First-principles data

Within ωB97M-V//ωB97X-D3(BJ), the gas-phase dissociative ionization e⁻ + MgH(iPr) → MgH⁺ + iPr + 2 e⁻ (remark: not checked against measurements) is found to have a thermodynamic threshold (T = 0 K) of 9.07 eV.

the formation of [ZnCl]⁻ together with rearranged [OCH₂CF₃]⁺ by electron impact on ZnCl(OCH₂CF₃)(g) was studied in PBE0-D3(BJ)//ωB97X-D3(BJ) (remark: not checked against measurements), where its thermodynamic threshold (T = 0 K) equals 9.40 eV.

Within ωB97M-V//ωB97X-D3(BJ), the gas-phase dissociative ionization e⁻ + GaMe2(PH3) → GaMe2 + PH3⁺ + 2 e⁻ (remark: not checked against measurements) is found to have a thermodynamic threshold (T = 0 K) of 10.06 eV.

the gas-phase dissociative electron attachment e⁻ + IrO2I2 → IrO2I + I⁻ was studied in ωB97M-V//ωB97X-D3(BJ) (remark: not checked against measurements), where its thermodynamic threshold (T = 0 K) equals -2.51 eV.

Within r2SCAN-D4//ωB97X-D3(BJ), the gas-phase dissociative electron attachment e⁻ + n-C3F7OCH3 → CH3OCFCF2CF3 + F⁻ (parent molecule: heptafluoropropyl methyl ether) (remark: not checked against measurements) is found to have a thermodynamic threshold (T = 0 K) of 1.72 eV.

Within ωB97M-V//ωB97X-D3(BJ), neutral loss of H₂O on electron ionization of gaseous BCl(OH₂) (products: BCl⁺ + H₂O + 2 e⁻) (remark: not checked against measurements) is found to have a thermodynamic threshold (T = 0 K) of 10.04 eV.

Within CCSD(T)//ωB97X-D3(BJ), the gas-phase ion-pair formation e⁻ + NHMe → NMe⁺ (rearranged) + H⁻ + e⁻ (parent molecule: methylaminyl radical) (remark: not checked against measurements) is found to have a thermodynamic threshold (T = 0 K) of 10.46 eV.

Within B2GP-PLYP-D3(BJ)//ωB97X-D3(BJ), the gas-phase dissociative ionization e⁻ + Ta(NtBu)(NMe2)2 → Ta(NtBu)(NMe2) + NMe2⁺ + 2 e⁻ (remark: not checked against measurements; a ground state's spin is unsure; the ion is taken intact, though it has a lower isomer) is found to have a thermodynamic threshold (T = 0 K) of 12.77 eV.

Within PBE0-D3(BJ)//ωB97X-D3(BJ), the gas-phase ion-pair formation e⁻ + ZnCl2(OMe2) → ZnCl2⁻ + Me2O⁺ + e⁻ (remark: not checked against measurements) is found to have a thermodynamic threshold (T = 0 K) of 9.14 eV.

the NH₂⁺ + MgBr + 2e⁻ fragmentation channel of gas-phase MgBr(NH₂) under electron impact was studied in r2SCAN-D4//ωB97X-D3(BJ) (remark: not checked against measurements), where its thermodynamic threshold (T = 0 K) equals 14.37 eV.

the gas-phase dissociative electron attachment e⁻ + LaEtCl2 → LaEtCl⁻ (rearranged) + Cl was studied in CCSD(T)//ωB97X-D3(BJ) (remark: not checked against measurements), where its thermodynamic threshold (T = 0 K) equals 4.21 eV.

the gas-phase ion-pair formation e⁻ + Si(O)Me → SiMe⁺ + O⁻ + e⁻ was studied in B2GP-PLYP-D3(BJ)//ωB97X-D3(BJ) (remark: not checked against measurements), where its thermodynamic threshold (T = 0 K) equals 11.70 eV.